We ran PBEsol on NiCo2Si6 (I4/mmm) and found that its volume is 12.6 Å³ per atom.